Calculated properties

According to RPBE on rescaled r²SCAN geometries, an additional N atom in a-Mo2C (no ZPVE, mean of per-cell values) (remark: not checked against measurements; a most stable site has a host atom moved to another place, and a lower one may have been missed; a cell of the glass isn't fully settled; a learned potential made the glass) has a solution energy at the most stable site (per atom, from N2 gas) of -0.67 eV. At the PBEsol on rescaled r²SCAN geometries level, an additional Ar atom in a-TaN (in one cell, at the most stable site, with nearby atoms N 2.69, N 2.74, N 2.74, N 2.75, N 2.78, N 2.80, Ta 2.93, Ta 2.94, Ta 2.98, N 3.09, Ta 3.09, Ta 3.10, Ta 3.13, Ta 3.35, Ta 3.36, Ta 3.42 Å away, without zero-point energy) (remark: not checked against measurements; a most stable site has a host atom moved to another place, and a lower one may have been missed; a learned potential made the glass) shows a solution energy at the most stable site (per atom, from Ar gas) of 3.82 eV. At the RPBE on rescaled r²SCAN geometries level, an additional Br atom in a-Ti35Si22N43 (no ZPVE, mean of per-cell values) (remark: not checked against measurements; a site's energy may be too low, if the glass itself settled; a most stable site has a host atom moved to another place, and a lower one may have been missed; the glass itself settled at a site, which makes this unsure; a learned potential made the glass) shows a solution energy at the most stable site (per atom, from Br2 gas) of -0.45 eV. According to PBEsol on rescaled r²SCAN geometries, an additional Cl atom in a-Ru70Ta30 (in one cell, at the most stable site, with nearby atoms Ru 2.34, Ru 2.38, Ta 2.46, Ta 2.49, Ru 2.84 Å away, without zero-point energy) (remark: not checked against measurements; a learned potential made the glass) has a solution energy at the most stable site (per atom, from Cl2 gas) of 0.43 eV. According to RPBE on rescaled r²SCAN geometries, an additional He atom in a-Ti37Al27C36 (in one cell, at the most stable site, with nearby atoms Al 1.98, C 2.38, Ti 3.09 Å away, without zero-point energy) (remark: not checked against measurements; a learned potential made the glass) has a solution energy at the most stable site (per atom, from He gas) of 1.40 eV.